According to MACE-MPA-0 (machine-learned potential), Ta5V3N8 (Amm2) (remark: without LO-TO splitting) has a highest-frequency Γ mode without LO–TO splitting of 672 cm⁻¹.
At the r²SCAN+rVV10 level, Ge2N2O (Imm2) (+1% biaxial strain in the (100) plane) shows a m_h* (harmonic average over directions) of 1.347 m_e, a strain energy per atom of 1.140 meV/atom and an average of the two in-plane principal stresses (tension taken as positive) of 1.758 GPa.
At the DFT (PBEsol) level, rhombohedral Al2MnO6Ti (R3, rhombohedral) (under biaxial strain of +1% in the (0001) plane) (remark: not the ground state) shows a net magnetic moment μ of 0.5 μB per atom.
At the WC level, tetragonal Au4Mg3Nb (P4/mmm, tetragonal) (+2% biaxial (001) strain at constant perpendicular cell length) shows a DOS within ~0.2 eV of E_F of 0.438 states/eV per atom.
At the DFT (PBEsol) level, Sr2RhNiSi2 (P-4m2) shows an average volume per atom of 23 Å³/atom.
According to hybrid DFT (HSE06), NbCu7 (Fm-3m) has a DOS within ~0.2 eV of E_F of 0.286 states/eV per atom, a spin polarization near the Fermi level of -2.04 % and a maximum local spin moment of 1.509 Bohr magnetons.
According to DFT (PBEsol), tetragonal CrPbRh2 (I4/mmm, tetragonal) (under biaxial strain of -1% in the (001) plane) has an average volume per atom of 15 Å³/atom.
According to DFT (r2SCAN), monoclinic C3LuN6Y (Cm, monoclinic) has a mass per unit volume of 4.668 g/cm3, a mean NN distance of 1.421 Å, a unit-cell edge length a of 14.17 Å, a lattice constant b of 3.727 Å, a unit-cell edge length c of 5.198 Å and a conventional unit-cell parameter β of 95.82 °.
According to DFT (PBEsol), hexagonal CaGa2Rh3 (P6/mmm, hexagonal) has an average volume per atom of 17 Å³/atom.
At the mBEEF level, trigonal Cl6MgTi (P3, trigonal) shows a m_h* (harmonic average over directions) of 2.419 m_e.
According to DFT (PBEsol), orthorhombic Al4GaSiY2 (Amm2, orthorhombic) (under biaxial strain of +0.75% in the (001) plane) has an average volume per atom of 19 Å³/atom.
According to DFT (PBEsol), orthorhombic Al5GeNi6 (Cmmm, orthorhombic) has a DOS within ~0.4 eV of E_F of 0.400 states/eV per atom, a G_H of 69.63 GPa, a VRH Young's modulus of 184.4 GPa, a ν_VRH of 0.324, a polycrystalline longitudinal elastic wave velocity v_l of 6.372 km s⁻¹ and an isotropic aggregate V_S of 3.252 km s⁻¹.
At the mBEEF level, tetragonal dinickel boride (I4/mcm, tetragonal) (uniaxially strained by +1% along [001], zero transverse strain) shows a DOS within ~0.2 eV of E_F of 0.563 states/eV per atom.
At the HSE06+D3 level, monoclinic C22H18N4O6S2 (P2_1/c, monoclinic) (+0.5% [100] uniaxial strain) shows a calculated VBM–CBM gap of 2.1 eV.
At the BLYP level, tetragonal Fe3RuTi4 (I4/mmm, tetragonal) shows a DOS within ~0.4 eV of E_F of 0.512 states/eV per atom.
At the DFT (r2SCAN) level, Ag2Au2Sn (P3m1) shows a mass per unit volume of 11.62 g/cm3, a mean NN distance of 2.750 Å, a unit-cell edge length a of 4.598 Å, a unit-cell edge length c of 5.683 Å and an average distance from the Ag site to the atoms in its nearest-neighbour shell of 2.918 Å.